DFT results

At the RPBE level, diffusion of the interstitial O along the Σ3 (111)[1-10] symmetric tilt grain boundary in CsCl-type RhAl (remark: not checked against measurements) shows an E_seg relative to the same defect in bulk RhAl (negative = bound) of -1.01 eV.